r2SCAN+rVV10 with HSE06 band edges gives a La4Ti3O12(0001)/SnO2(101) heterostructure a VBM of the film relative to the substrate of 0.90 eV and a CBM of the film relative to the substrate of 2.54 eV.
r²SCAN predicts that In substituting for Ge or Si at the SiO2/Si0.75Ge0.25(001) interface (1.66·10¹⁴ at./cm²) (remark: energies inside the insulator are largely the cost of charging the slab; an idealized interface; this method failed its lab check) has a ΔE vs. main interface site (Si site, Si0.75Ge0.25 atomic layer 1) of 1.26 eV, an energy change on moving the impurity from the main interface site to the Si site in the bulk of SiO2 of 5.36 eV and an energy of an interstitial in bulk SiO2 relative to the main interface site of 1.03 eV.